DFT results

r²SCAN run on Hf0.75Zr0.25O2 (polar orthorhombic Pca2₁) doped with Y on 12.5% of the cation sublattice and charge-balanced by vacancies on 3.12% of O sites, zero stress, single Hf21Zr7Y4O62 SQS, homogeneous polarization switching via Pbcm, O ions crossing the cation planes (remark: the same calculation in r2SCAN+rVV10 missed its lab check; real films switch at far lower fields) finished: forward intrinsic coercive field (maximum-slope estimate from the switching path) = 23.5 MV/cm, intrinsic coercive field for backward switching, from the steepest slope of the energy path = 30.9 MV/cm
DFT-LDA run on Hf0.75Zr0.25O2 (polar orthorhombic Pca2₁) doped with Sc on 12.5% of the cation sublattice and charge-balanced by vacancies on 3.12% of O sites, zero stress, single Hf21Zr7Sc4O62 SQS, homogeneous polarization switching via Pbcm, O ions crossing the cation planes (remark: the same calculation in r2SCAN+rVV10 missed its lab check; real films switch at far lower fields) finished: forward intrinsic coercive field (maximum-slope estimate from the switching path) = 19.8 MV/cm, intrinsic coercive field for backward switching, from the steepest slope of the energy path = 21.1 MV/cm
r²SCAN+rVV10 run on HfO2:(Ba,Nb) in the polar Pca2₁ phase, on 3.12% and 6.25% of cation sites respectively, zero pressure, single Hf29Nb2BaO64 SQS realization, uniform (no nucleation or domain walls) switching through the tetragonal phase (remark: this method missed its lab check; real films switch at far lower fields) finished: forward intrinsic coercive field (maximum-slope estimate from the switching path) = 14.2 MV/cm, intrinsic coercive field for backward switching, from the steepest slope of the energy path = 14.1 MV/cm
DFT-LDA run on HfO2 (polar orthorhombic Pca2₁) doped with Ba on 6.25% of the cation sublattice and charge-balanced by vacancies on 3.12% of O sites, (111) film with ε_xx = ε_yy = 0% in the film plane, one Hf30Ba2O62 SQS supercell, homogeneous reversal via space group Pbcm, O atoms traversing the cation planes (remark: the same calculation in r2SCAN+rVV10 missed its lab check; real films switch at far lower fields) finished: forward intrinsic coercive field (maximum-slope estimate from the switching path) = 20.9 MV/cm, intrinsic coercive field for backward switching, from the steepest slope of the energy path = 18.0 MV/cm
r²SCAN+rVV10 run on ZrO2 (polar orthorhombic Pca2₁) doped with Ga on 6.25% of the cation sublattice and charge-balanced by vacancies on 1.56% of O sites, -2% biaxially strained (001) film, disorder represented by a single Zr30Ga2O63 SQS, concerted polarization flip, polar and spacer layers exchanging roles (remark: this method missed its lab check; probably an upper bound; real films switch at far lower fields) finished: forward intrinsic coercive field (maximum-slope estimate from the switching path) = 8.4 MV/cm, intrinsic coercive field for backward switching, from the steepest slope of the energy path = 4.8 MV/cm
GGA-PBEsol run on titanium-doped ZrO2 in the polar Pca2_1 phase, Ti on 12.5% of cation sites, 0% biaxially strained (001) film, disorder represented by a single Zr28Ti4O64 SQS, concerted polarization flip, polar and spacer layers exchanging roles (remark: the same calculation in r2SCAN+rVV10 missed its lab check; real films switch at far lower fields) finished: forward intrinsic coercive field (maximum-slope estimate from the switching path) = 7.9 MV/cm, intrinsic coercive field for backward switching, from the steepest slope of the energy path = 6.9 MV/cm
r²SCAN+rVV10 run on polar orthorhombic (Pca21) Hf0.5Zr0.5O2 with Sc on 12.5% of the cation sites and Mo on 6.25% of the cation sites, stress-free, one quasi-random Hf13Zr13Sc4Mo2O64 cell, uniform polarization reversal with oxygen crossing the cation planes, through Pbcm (remark: this method missed its lab check; real films switch at far lower fields) finished: forward intrinsic coercive field (maximum-slope estimate from the switching path) = 16.4 MV/cm, intrinsic coercive field for backward switching, from the steepest slope of the energy path = 16.2 MV/cm
DFT-LDA run on ZrO2:(Ca,Ta) in the polar Pca2₁ phase, on 6.25% and 12.5% of cation sites respectively, zero stress, single Zr26Ta4Ca2O64 SQS, homogeneous polarization switching via Pbcm, O ions crossing the cation planes (remark: the same calculation in r2SCAN+rVV10 missed its lab check; real films switch at far lower fields) finished: forward intrinsic coercive field (maximum-slope estimate from the switching path) = 15.8 MV/cm, intrinsic coercive field for backward switching, from the steepest slope of the energy path = 17.9 MV/cm